Cs2NaGaP2 (Ibam) | r²SCAN+rVV10 | ΔHf: -0.6 eV per atom